DFT results

a-SiO2 slab with 4.1 surface OH per nm², reaction O-H* + HfCp(NMe2)3 → O-Hf(C5H5)(NMe2)2* + HNMe2 (HfCp(NMe2)3 = (cyclopentadienyl)tris(dimethylamido)hafnium) at a full inhibitor layer of pivalic acid (bound by tBuCOOH + OH* → C5H9O2* + H2O; 2.8 per nm²), 1.45 nm² surface unit cell, gas-phase pressure of 10 Pa; transition-state theory on ωB97M-V//r2SCAN+rVV10 (remark: not checked against measurements; a spectator ligand has slipped on or left its metal; one patch of a glass that a learned potential made; the slab has a lower form; with estimated vibrations); base-10 logarithm of the per-site net rate in s⁻¹ at 150 °C, assuming no competing reactions: -11.2; base-10 logarithm of the per-site net rate in s⁻¹ at 250 °C, assuming no competing reactions: -10.2; base-10 logarithm of the per-site net rate in s⁻¹ at 350 °C, assuming no competing reactions: -9.5
β-Si3N4(0001) with 6.0 × 10¹⁴ cm⁻² OH and 6.0 × 10¹⁴ cm⁻² NH, reaction O-[C4H12NSi]* + Ru(EtCp)2 → O-Ru(EtCp)* + [C4H12NSi]EtCp (Ru(EtCp)2 = bis(ethylcyclopentadienyl)ruthenium) at a full inhibitor layer of bis(dimethylamino)dimethylsilane (bound by SiMe2(NMe2)2 + H* → SiC4H12N* + C2H7N; 2.0 per nm²), 1.50 nm² surface unit cell, gas-phase pressure of 10 Pa; transition-state theory on rev-vdW-DF2//r2SCAN+rVV10 (remark: not checked against measurements; from a constrained structure, not a true saddle; the final products' energy is unknown; the slab has a lower form; with estimated vibrations); base-10 logarithm of the per-site net rate in s⁻¹ at 150 °C, assuming no competing reactions: -94.2; base-10 logarithm of the per-site net rate in s⁻¹ at 250 °C, assuming no competing reactions: -76.5; base-10 logarithm of the per-site net rate in s⁻¹ at 350 °C, assuming no competing reactions: -64.4
pristine Ru(0001), reaction [C5H9O2]* + HfCl4 → Cl* + [C5H9O2]HfCl3* at a full inhibitor layer of pivalic acid (bound by tBuCOOH → C5H9O2* + ½ H2; 3.8 per nm²), 1.57 nm² surface unit cell, gas-phase pressure of 10 Pa; transition-state theory on rev-vdW-DF2//r2SCAN+rVV10 (remark: not checked against measurements; a product has no bond to the surface, and might desorb; from a constrained structure, not a true saddle; the top may be a constrained point on the way into the layer; with estimated vibrations); base-10 logarithm of the per-site net rate in s⁻¹ at 150 °C, assuming no competing reactions: -9.5; base-10 logarithm of the per-site net rate in s⁻¹ at 250 °C, assuming no competing reactions: -7.7; base-10 logarithm of the per-site net rate in s⁻¹ at 350 °C, assuming no competing reactions: -6.4
amorphous Al2O3 with 7.2 OH per nm², reaction C8H17S* → C8H16 + SH* at a full inhibitor layer of 1-octanethiol (bound by OctSH + OH* → C8H17S* + H2O; 4.5 per nm²), 1.11 nm² cell; transition-state theory on ωB97M-V//r2SCAN+rVV10 (remark: r2SCAN+rVV10 missed its lab check on layers' densities and losses; one patch of a glass that a learned potential made; the loss may only thin the layer; the slab has a lower form; with estimated vibrations); base-10 logarithm of the per-site net rate in s⁻¹ at 150 °C, assuming no competing reactions: -12.8; base-10 logarithm of the per-site net rate in s⁻¹ at 250 °C, assuming no competing reactions: -7.8; base-10 logarithm of the per-site net rate in s⁻¹ at 350 °C, assuming no competing reactions: -4.3; base-10 logarithm of the per-site net rate in s⁻¹ at 450 °C, assuming no competing reactions: -1.8
pristine W(110), reaction HfCp(NMe2)3 → C11H22HfN3* + H* (by C-H scission; HfCp(NMe2)3 = (cyclopentadienyl)tris(dimethylamido)hafnium) at a full inhibitor layer of ethanol (bound by EtOH → C2H5O* + ½ H2; 6.7 per nm²), 1.48 nm² surface unit cell, gas-phase pressure of 10 Pa; transition-state theory on rev-vdW-DF2//r2SCAN+rVV10 (remark: not checked against measurements; a product has no bond to the surface, and might desorb; an unconfirmed saddle; assumes that the H is carried off; with estimated vibrations); base-10 logarithm of the per-site net rate in s⁻¹ at 150 °C, assuming no competing reactions: -28.6; base-10 logarithm of the per-site net rate in s⁻¹ at 250 °C, assuming no competing reactions: -24.5; base-10 logarithm of the per-site net rate in s⁻¹ at 350 °C, assuming no competing reactions: -21.7